First-principles data

Task: estimate the HSE06 on r2SCAN geometries result for an O atom (bonded to 3 In; 2.97 Å from the defect) at an O vacancy (charge +2; the missing O was bonded to 4 In; nearest metals In at 2.0 Å, In at 2.4 Å, In at 2.5 Å, In at 2.7 Å and In at 3.2 Å) in amorphous In2O3 (remark: such values missed their lab check; a learned potential made the glass; includes a lasting rearrangement of the glass).
Answer: electric quadrupole coupling constant C_Q of the O-17 nucleus 5.33 MHz

Task: estimate the rev-vdW-DF2 result for H₂Se on Ru(0001) precovered with 0.25 ML O in hcp sites, (2×2) cell (coverage 0.99 per nm², reacted: split into SeH (on Ru) and H (on Ru), 1 Se-H bond opened) (remark: not checked against measurements; other products may be lower).
Answer: E_ads for reactive adsorption from the gas phase (negative if exothermic) -1.92 eV

Task: estimate the PBEsol ΔSCF on r2SCAN+rVV10 geometries result for a Cl atom (bonded to Al, and to Si of the surface) of intact adsorbed AlMe2Cl on dried non-crystalline SiO₂ with strained, surface-exposed Si and free OH at an areal density of 1.4 nm⁻² (coverage = 0.69/nm2) (remark: its lab check passed, but had no case like this; one small patch, and a learned potential made the glass; the surface is metastable, as it has a lower form; at best metastable, as a reacted form is lower).
Answer: chlorine 2p3/2 ionisation energy referred to the adsorbate-free surface's vacuum level after calibration against a single measured line 206.38 eV

Task: estimate the rev-vdW-DF2 result for the surface reaction IrCl(CO)₃* + Si* ⟶ Ir(CO)₃* + SiCl* on the Ir(111) slab (remark: this method missed its lab check).
Answer: activation energy Ea (reference: reactants adsorbed separately) 0.37 eV